Calculated properties

the gas-phase abstraction AlCl3 + GeH3 → AlCl2 + GeH3Cl by ωB97M-V//ωB97X-D3(BJ) → reaction enthalpy at 298 K 81.3 kJ/mol, Gibbs energy of reaction at 100 °C and 1 bar 77.3 kJ/mol, Gibbs energy of reaction at 200 °C and 1 bar 76.3 kJ/mol, Gibbs energy of reaction at 300 °C and 1 bar 75.4 kJ/mol, Gibbs energy of reaction at 400 °C and 1 bar 74.5 kJ/mol